Computed values

## YCuSb2 (space group P4/nmm)
r2SCAN meta-GGA results
ρ_calc: 7.19 g/cm³
decomposition energy (negative if stable): 0 meV per atom
cohesive energy: 3.98 eV atom⁻¹
Fermi-level density of states: 0.30 per eV per atom

## Hf2NiGa3 (space group Cm)
r2SCAN meta-GGA results
ρ_calc: 10.75 g/cm³
decomposition energy (negative if stable): 28 meV per atom
cohesive energy: 4.91 eV atom⁻¹
Fermi-level density of states: 0.40 per eV per atom

## Y3MgIn2 (space group P-3m1)
r²SCAN+rVV10 results
ρ_calc: 5.49 g/cm³
decomposition energy (negative if stable): 4 meV per atom
cohesive energy: 3.87 eV atom⁻¹
Fermi-level density of states: 0.52 per eV per atom

## La6CoIn2 (space group No. 189)
r2SCAN meta-GGA results
ρ_calc: 6.73 g/cm³

## indium(II) sulfide (space group No. 194)
r²SCAN+rVV10 results
ρ_calc: 4.61 g/cm³
decomposition energy (negative if stable): 14 meV per atom
cohesive energy: 3.54 eV atom⁻¹
expt.: InS (Pnnm): density = 5.18 g/cm³

## Lu2O3 (space group Ia-3)
r2SCAN meta-GGA results
ρ_calc: 9.51 g/cm³
cohesive energy: 7.30 eV atom⁻¹
expt.: density = 9.42 g/cm³ (theoretical density)

## 3R-NbSe2 (space group R3m)
r²SCAN+D3 results
ρ_calc: 6.23 g/cm³
decomposition energy (negative if stable): -44 meV per atom
Fermi-level density of states: 0.37 per eV per atom
expt.: NbSe2 (2H, P63/mmc): density = 6.3 g/cm³

## GaAl2N3 (space group Cm)
r²SCAN+rVV10 results
ρ_calc: 4.29 g/cm³
decomposition energy (negative if stable): 6 meV per atom
cohesive energy: 5.50 eV atom⁻¹

## CuMg2GaS4 (space group No. 121)
r2SCAN meta-GGA results
ρ_calc: 3.13 g/cm³
decomposition energy (negative if stable): 36 meV per atom
cohesive energy: 3.89 eV atom⁻¹

## MgAg6Al3 (space group No. 11)
r2SCAN meta-GGA results
ρ_calc: 7.48 g/cm³
decomposition energy (negative if stable): 19 meV per atom
cohesive energy: 3.05 eV atom⁻¹
Fermi-level density of states: 0.26 per eV per atom

## cubic argentous oxide
r2SCAN meta-GGA results
ρ_calc: 7.15 g/cm³
cohesive energy: 3.00 eV atom⁻¹
expt.: density = 7143 kg/m³, or 7.143 g/cm³ (290 K), cohesive energy = 2.92 eV per atom (heats of formation)

## Cd2AuAlS4 (space group No. 42)
r2SCAN meta-GGA results
ρ_calc: 5.11 g/cm³
decomposition energy (negative if stable): 57 meV per atom
cohesive energy: 3.39 eV atom⁻¹

## Sc6Mg5Sn (space group Cmmm)
r2SCAN meta-GGA results
ρ_calc: 3.09 g/cm³
decomposition energy (negative if stable): 15 meV per atom
cohesive energy: 3.18 eV atom⁻¹
Fermi-level density of states: 0.73 per eV per atom

## Sr2HgS3 (space group Fdd2)
r2SCAN meta-GGA results
ρ_calc: 5.02 g/cm³
decomposition energy (negative if stable): 120 meV per atom
cohesive energy: 3.77 eV atom⁻¹

## NdSc3Hf4O14 (space group No. 166)
r2SCAN meta-GGA results
ρ_calc: 7.38 g/cm³
decomposition energy (negative if stable): 182 meV per atom

## SrGaH5 (space group Pnma)
r2SCAN meta-GGA results
ρ_calc: 3.06 g/cm³
decomposition energy (negative if stable): 25 meV per atom
cohesive energy: 2.63 eV atom⁻¹